Task: estimate the r²SCAN result for RbAuSe (space group Cmcm) (+2% biaxial strain in the (001) plane).
Answer: theoretical energy gap 2.11 eV